The reaction O-H* + Hf(NMe2)4 → O-Hf(NMe2)3* + HNMe2 (Hf(NMe2)4 = tetrakis(dimethylamido)hafnium) at a full inhibitor layer of 3-hexyne (bound by hexyne + H* → C6H11*; 2.5 per nm²), less one molecule per cell, on amorphous HfO<sub>2</sub> surface bearing 6.7 OH groups per nm² (surface cell area 1.19 nm²) was studied in HSE06-D3(BJ)//r2SCAN+rVV10 (remark: not checked against measurements; one patch of a glass that a learned potential made), where its apparent barrier (transition state vs. separated reactants) equals -0.82 eV, its energy barrier with respect to the adsorbed state equals 0.34 eV, its ΔE<sub>TS</sub> = E<sub>TS</sub>(with inhibitor) − E<sub>TS</sub>(without inhibitor), best site on each surface equals 1.23 eV, its reaction energy with the products still adsorbed, referenced to the separated reactants equals -1.83 eV and its reaction energy to the fully separated products, referenced to the separated reactants equals -1.51 eV.

Co<sub>Si</sub> in silicon-I (charge 0, spin 1/2, about C3v symmetry, nucleus: Si with 1 Co at 2.31 Å and 3 Si at 2.35 Å, 2.31 Å from the atom with the most spin) was studied in HSE06 (remark: not fully relaxed; may be spin-contaminated; the isotropic part lacks core polarization), where its isotropic part of the ²⁹Si hyperfine tensor equals -47.7 MHz and its axial spin-dipolar term b of the ²⁹Si A-tensor (A∥ = a<sub>iso</sub> + 2b) equals -8.78 MHz.

An O atom (bonded to 1 In and 3 Zn at 1.93 to 2.20 Å) in amorphous indium zinc oxide with an atomic In:Zn ratio of 1:3 (no defects, quench #4) was studied in r2SCAN with semicore states (remark: such values missed their lab check; a learned potential made the glass), where its ¹⁷O C_Q equals 2.32 MHz.

An O atom (bonded to 1 In and 2 Ga; 2.72 Å from the defect) at an O vacancy holding one H (charge +1; as H on metal; the missing O was bonded to 2 Ga and 1 Zn; nearest metals Ga at 1.7 Å, Zn at 1.8 Å, Ga at 2.8 Å, Zn at 3.4 Å and Ga at 3.7 Å) in low-density a-InGaZnO<sub>4</sub> model with ρ = 5.24 g·cm⁻³ was studied in HSE06 on r2SCAN geometries (remark: such values missed their lab check; a learned potential made the glass; the structure isn't a minimum in HSE06; includes a lasting rearrangement of the glass), where its ¹⁷O C_Q equals 6.37 MHz.

Within r2SCAN on r2SCAN+rVV10 geometries, a Zr atom (bonded to 4 Br) of gaseous zirconium tetrabromide (ZrBr4) (free molecule) is found to have a ground-state Bader charge of Zr of 2.15 e and a Bader charge on core-ionised Zr, counting the hole's positive charge of 1.98 e.

The reaction [CH3O3S]* + Ru(tmm)(CO)3 → [CH3O3S]Ru(tmm)(CO)2* + CO (Ru(tmm)(CO)3 = tricarbonyl(trimethylenemethane)ruthenium) at a full inhibitor layer of methanesulfonic acid (bound by MeSO3H + OH* → CH3SO3* + H2O; 3.4 per nm²), less one molecule per cell, on amorphous SiO<sub>2</sub> surface bearing 4.1 OH groups per nm² (surface cell area 1.45 nm²) was studied in ωB97M-V//r2SCAN+rVV10 (remark: not checked against measurements; one patch of a glass that a learned potential made; the slab has a lower form), where its reaction energy with the products still adsorbed, referenced to the separated reactants equals 0.57 eV and its reaction energy to the fully separated products, referenced to the separated reactants equals 0.87 eV.

Within HSE06, the P<sub>N</sub>-H<sub>i</sub> associate in wurtzite gallium nitride (ground-state structure at each charge state q) (remark: not checked against measurements) is found to have a (+1/-1) charge transition level above the VBM at -1.5% hydrostatic volume change of 2.660 eV, a (+1/-1) charge transition level above the VBM at +1.5% hydrostatic volume change of 2.698 eV, a (+1/-1) charge transition level above the VBM at -2% biaxial strain in the (001) plane of 2.569 eV, a (+1/-1) charge transition level above the VBM at +2% biaxial strain in the (001) plane of 2.636 eV, a (+1/-1) charge transition level above the VBM at -1% strain under uniaxial stress along [100], most favorable defect orientation of 2.625 eV and a (+1/-1) charge transition level above the VBM at +1% strain under uniaxial stress along [100], most favorable defect orientation of 2.660 eV.

Within rev-vdW-DF2//r2SCAN+rVV10, the reaction SiH3CH3(g) → SiH2CH3* + H* (dissociative adsorption) at the two atoms of one dimer (bare Ge and bare Ge) on clean Ge(001)-2×1 with −3.0% in-plane biaxial strain (2.41 nm² supercell) (remark: r2SCAN+rVV10 missed its lab check on barriers) is found to have an activation energy with respect to the adsorbed reactant of 0.78 eV, an apparent activation energy (TS relative to the separated reactants) of 0.38 eV, an E<sub>a</sub>,rev of 1.59 eV and a max(E<sub>j</sub> − E<sub>i</sub>) over all states i and later states j of the reaction path of 0.78 eV.

C<sub>Al</sub> in w-aluminum nitride (q = +1) was studied in PBEsol, where its on-site spring constant k<sub>min</sub> of carbon in the most compliant direction equals 22.0 eV/Å², its intermediate principal on-site spring constant k<sub>mid</sub> of carbon equals 22.0 eV/Å² and its on-site IFC of C (stiffest axis) equals 23.8 eV/Å².

thermal molybdenum ALD on Mo(110) with (EtC6H5)2Mo pulsed first and CH<sub>3</sub>CH(CH<sub>3</sub>)OH second (doses: 10 Pa for 2 s then 100 Pa for 10 s, with 5 s purges, PhEt: ethylbenzene) was studied in a mean-field microkinetic model on r2SCAN+rVV10//rev-vdW-DF2 (worse than guessing on published processes) (remark: this model missed its lab check; the model has no sink for the precursor's carbon, so any that stays limits growth; no growth of Mo, with solid MoC favoured; that may be false, as this functional puts deposition too far uphill), where its net Mo growth per cycle at 100 °C equals 0.00 atoms/nm².

gaseous Al(MeCp)Me2 (name: dimethyl(methylcyclopentadienyl)aluminium) was studied in PBE0-D3(BJ)//ωB97X-D3(BJ) (remark: not checked against measurements; the ion is at best metastable), where its adiabatic electron affinity including structural rearrangement of the anion equals 0.05 eV and its anion vertical detachment energy (after anion rearrangement) equals 1.12 eV.

HfCl4 adsorbed on a full inhibitor layer of 1,2,4-triazole (bound by triazole → C2H3N3*; 3.8 per nm²), less one molecule per cell, on clean ruthenium (0001) surface (surface cell area 1.57 nm²) was studied in rev-vdW-DF2//r2SCAN+rVV10 (remark: not checked against measurements), where its ΔE<sub>ads</sub> for the molecularly adsorbed state (negative = stable) equals -2.28 eV.

Within ωB97X-D3(BJ), gaseous WCl4(OH)⁻ (triplet, anion of: tetrachloro(hydroxo)tungsten) is found to have a largest Cl–W–O bond angle of 119 deg.

gaseous MoCl4(OMe) (name: tetrachloro(methoxo)molybdenum) was studied in PBE0-D3(BJ)//ωB97X-D3(BJ) (remark: not checked against measurements), where its vertical IP equals 8.86 eV, its adiabatic ionisation potential (AIP) equals 8.53 eV, its EA_vert equals 3.07 eV, its EA_ad equals 3.55 eV and its VDE (anion) equals 3.85 eV.

Within r2SCAN+rVV10 on rev-vdW-DF2 geometries, an ordered monolayer of the thiol C8H18S (R-SH → RS* + ½ H2, R = octyl) on bare Co(0001) substrate (grafting density 5.44 molecules/nm², 2 per simulation cell) (remark: not checked against measurements) is found to have a reaction energy per molecule relative to the uncoated surface and gas-phase molecules (negative = favorable) of -2.35 eV and a φ (uncoated substrate) of 5.13 eV.

Within optB88-vdW//rev-vdW-DF2, the H-transfer step from adsorbed CF<sub>3</sub>C(O)CCOH to the Ir(211) surface, CF<sub>3</sub>C(O)CCOH* → CF<sub>3</sub>C(O)CCO* + H* (remark: not checked against measurements) is found to have a ΔE<sub>r</sub> (each adsorbed species calculated separately) of -0.48 eV.